First-principles data

| Formula | Symmetry | Functional | Energy of formation [eV per atom] |
|---|---|---|---|
| InAlSbBi | R3m | PBE+D3(BJ) | 0.0 |